First-principles data

Task: estimate the RPBE//rev-vdW-DF2 result for Zn(C2H5)2 on Ru(0001) with 15.7 preadsorbed Zn atoms per nm² (A = 1.02 nm²) (remark: the same calculation in rev-vdW-DF2 missed its lab check on clean surfaces).
Answer: adsorption energy (negative values indicate binding) 0.48 eV

Task: estimate the ωB97X-D3(BJ) result for the gas-phase reaction MoH2Cp2 + Si(OH)3(Si(OH)3) → MoH(Si(OH)3)Cp2 + SiH(OH)3 (second reactant: a molecular model of an oxygen vacancy, which is an Si-Si bond; surface modeled: silica).
Answer: reaction entropy ΔSr (298 K, 1 bar) 3.4 J/(mol K) and ZPE contribution to the enthalpy of reaction 2.5 kJ mol⁻¹

Q: What does HSE give for the B–Be complex (B(Al)–Be(Al)) in wurtzite aluminum nitride [P63mc, hexagonal] (charge 0, spin 1/2, about C1 symmetry, nucleus: Al with 4 N at 1.86 to 1.96 Å, 1.96 Å from the atom with the most spin)?
A: The quadrupole coupling constant CQ(²⁷Al) is 6.90 MHz, the EFG asymmetry parameter η is 0.53, the site spin magnetisation (Voronoi-cell integration) is 0.001 electrons, the Ns↑ − Ns↓ in the atom's PAW sphere is -0.003 electrons, the p-orbital spin population in the atom's PAW sphere is -0.005 electrons and the atomic d spin population ρd (PAW sphere) is 0.003 electrons.

Q: What does HSE give for a Si dangling bond (backed by three O) with B in place of the Si near the interface of SiO2 on Si0.75Ge0.25(001) strained to Si (d_int = 3.6 Å (in a-SiO2, from interface #2)) (remark: one site in one model)?
A: The net spin magnetic moment in charge state 0 is 0.00 μ_B, the B–O bond length, the shortest bond of the B atom, in charge state 0 is 1.366 Å and the IAO charge of the B atom, charge state 0 is 0.74 e.

Q: What does HSE give for the F–Li complex (F(N)–Li(Ga)) in alpha-gallium(III) nitride (charge +1, spin 1/2, about Cs symmetry, nucleus: N with 4 Ga at 1.95 to 1.96 Å, 3.0 Å from the atom with the most spin, mean of 2 alike)?
A: The p-orbital spin population in the atom's PAW sphere is 0.034 electrons.

Q: What does r²SCAN+rVV10//rev-vdW-DF2 give for SiH3CH3 adsorbed on Si-terminated C54-TiSi2(111) precovered with 3.9 (Cp) per nm² (1.82 nm² cell) (remark: the same calculation in rev-vdW-DF2 missed its lab check on clean surfaces; the layer has a lower arrangement that the search missed; the clean surface's cell may differ in width; it binds differently on the clean surface)?
A: The ΔΔE_ads vs. clean surface (positive = weaker binding) is 0.14 eV.

Q: What does PBEsol on rescaled r²SCAN geometries give for Cl at a vacancy trap on the C sublattice of Ti2CN [I41/amd, tetragonal] (Cl coordinated by 6 Ti, 5 N and 7 C, one N atom moved onto a site of C, vacancy formation energy included, Cl supplied by HCl releasing H2, removed C referenced to elemental C) (remark: not checked against measurements)?
A: The solution energy without ZPE correction is 2.38 eV and the solution energy including r2SCAN zero-point energy is 2.40 eV.

Task: estimate the r²SCAN result for a Zn atom (bonded to 4 O; 2.90 Å from the defect) at interstitial H (charge +1; as a hydroxyl; nearest metals Zn at 2.5 Å, Zn at 2.5 Å, Ga at 2.7 Å, Zn at 2.9 Å and Zn at 3.3 Å) in amorphous Ga-Zn mixed oxide with a molar Ga-to-Zn ratio of 1:5 (remark: not checked against measurements; a learned potential made the glass; without the cell's charged background, about 0.2 eV higher per unit of positive charge; with the core hole its sign may differ).
Answer: initial-state chemical shift of the Zn 1s binding energy from its mean in the defect-free film 0.46 eV and initial-state Zn 1s core-level binding energy shift relative to the same atom in the defect-free structure 0.12 eV

Task: estimate the RPBE//rev-vdW-DF2 result for the reaction Rh(acac)(cod)* → Rh(acac)* + cod* on Rh(111) precovered with 5.1 H per nm² (1.57 nm² cell, acac: acetylacetonate, cod: 1,5-cyclooctadiene) (remark: the clean surface's value is doubtful; only an estimate, as no saddle converged; it binds differently on the clean surface).
Answer: transition-state destabilization relative to the clean surface, both energies referenced to the gas (positive = less stable) -0.30 eV

Q: What does LAK on r²SCAN geometries give for heavily Hf-doped α-Ga2O3 (R-3c), [Hf] = 6.5×10²⁰ cm⁻³ (1.56% of Ga sites) (periodic neutral impurities, r2SCAN lattice of the undoped host, spin-orbit coupling neglected) (remark: not checked against measurements)?
A: The height of the Fermi level above the conduction band bottom in the undoped crystal with the same free-electron density and a uniform neutralising background is 0.865 eV.

Task: estimate the LDA on r²SCAN+rVV10 geometries result for an unsupported 4-cation-layer ZrO2 (110) slab cleaved from the centrosymmetric orthorhombic Pbcn phase (3 adsorbed H2O per face per 39 Å² surface unit cell, indices based on a 5.0 × 5.6 × 5.2 Å unit cell) (remark: the same calculation in r2SCAN+rVV10 missed its lab check; the Pbcn crystal isn't quite a minimum; the bare film is only metastable; it may have no barrier to the lower form; only metastable).
Answer: ΔE per adsorbed H2O with respect to the clean film (negative when adsorption is favored) -1.710 eV

Task: estimate the r²SCAN molecular dynamics result for the recoil ejection of F from the surface of monoclinic HfO2(-111), initially bare, with 0.8 HF per nm² added (single trajectory, F bonded to 2 Hf atoms of the slab and 0.81 Å lower than the highest atom, given 8.47 eV of kinetic energy along the outward normal, 1.31 nm² supercell, T = 0 K) (remark: the fragment may still share charge with the slab where its flight was stopped).
Answer: normal translational energy En of F at time 5.91 fs 7.57 eV, normal translational energy En of F at time 12.35 fs 6.05 eV, normal translational energy En of F at time 18.33 fs 4.88 eV, normal translational energy En of F at time 26.37 fs 3.81 eV, normal translational energy En of F at time 35.26 fs 3.04 eV and normal translational energy En of F at time 44.26 fs 2.53 eV

Task: estimate the RPBE//rev-vdW-DF2 result for the reaction SiH2Cl2* → SiH2Cl* + Cl* on Si-terminated Mo3Si(110) precovered with 3.0 CO per nm² (1.35 nm² cell).
Answer: reverse Ea relative to isolated adsorbed products 0.25 eV, ETS relative to the gas-phase reactant -0.27 eV and transition-state destabilization relative to the clean surface, both energies referenced to the gas (positive = less stable) 0.15 eV

Task: estimate the PBEsol on HSE06 geometries result for Ge on Al's site next to Zr on Al's site in α-Al2O3 [R-3c] (charge +1, spin 1/2, about C3 symmetry, nucleus: O with 2 Al at 1.82 to 1.83 Å and 1 Zr at 2.08 Å, 2.34 Å from the atom with the most spin, mean of 3 alike) (remark: this charge is never the stable one).
Answer: ¹⁷O A_iso -59.8 MHz, ¹⁷O anisotropic hfi parameter (A∥ − a)/2 -18.9 MHz and site spin magnetisation (Voronoi-cell integration) 0.121 electrons

Task: estimate the r²SCAN + harmonic transition-state theory result for a near-interface Ge dangling-bond defect backed by one Ge and two O in GeO2 on Ge(001) (model 2) (1.1 Å into the amorphous GeO2 from interface 1, total charge 0, reaction: Ge-H → H in one of that atom's back bonds) (remark: one path at one site in one model; the bonds that change differ from those named; only H's modes are counted; no tunnelling; not checked against measurements).
Answer: kH/kD for the forward reaction at 125 °C 1.7, kH/kD for the forward reaction at 400 °C 1.5, H/D KIE for the reverse step at 125 °C 1.6 and H/D KIE for the reverse step at 400 °C 1.5

Task: estimate the HSE result for Sn adatom on free-standing monolayer black phosphorus (remark: such sites, shapes and spins missed their lab check).
Answer: Sn height above the top atomic layer in charge state 0 1.86 Å, Sn Bader charge, charge state 0 0.49 e, net magnetic moment from spin at q = -1 1 μ_B, nearest-neighbor Sn–P distance in charge state -1 2.57 Å, Sn height above the top atomic layer in charge state -1 1.73 Å and Sn Bader charge, charge state -1 0.54 e